First-principles data

Within B2GP-PLYP-D3(BJ)//ωB97X-D3(BJ), gaseous MoCl3Br2 (name: dibromotrichloromolybdenum) (remark: not checked against measurements) is found to have a vertical ionization energy of 8.64 eV, an EA_vert of 3.45 eV, an adiabatic electron affinity Eea of 3.97 eV and an anion vertical electron detachment energy (VEDE) of 4.02 eV.

an O vacancy in the near-interface region of amorphous Al₂O₃ on (001)-oriented bixbyite In₂O₃ (7.3 Å into the bixbyite In2O3 from interface 1, total charge 0, reaction: the O vacancy + H2 → 2 H on its cations) was studied in HISS + transition-state theory with a kT/h prefactor (remark: one path at one site in one model; an end point may not be fully relaxed; may include a change elsewhere in the stack; not checked against measurements), where its log10 of the reverse-reaction rate per second with zero-point vibrational energy correction, 125 °C equals -7.6 and its log10 of the reverse-reaction rate per second with zero-point vibrational energy correction, 400 °C equals 1.0.

The removal of one surface atom as Co(g) on initially bare CoSi2(111), ending in a Si-Co-Si trilayer, after adsorbing 8.2 H per nm² (1.10 nm² cell) was studied in RPBE//r2SCAN+rVV10 (remark: not checked against measurements; an upper bound), where its minimum removal energy over the sites sampled, any ligands coming from the surface equals 6.27 eV.

a shorted FeCAP made of (001)-oriented Pca21 Hf₀.₅Zr₀.₅O₂ and W(110) electrodes (8 cation planes thick, ordered alloy, bcc W strained to fit the film, abrupt single-domain model, polarization counted from cubic fluorite, at the interface that the polarization points away from) was studied in r2SCAN+rVV10 (remark: not checked against measurements), where its d_int (last cation plane of the film to first plane of the electrode) equals 2.80 Å, its buckling of the first electrode layer equals 0.22 Å, its areal charge density σ of the nearer electrode half from Bader analysis equals 3.25 e/nm², its mean QTAIM charge of the outermost O atoms in the film equals -1.25 e and its height of the film's outermost O atom relative to its last cation plane equals 1.49 Å.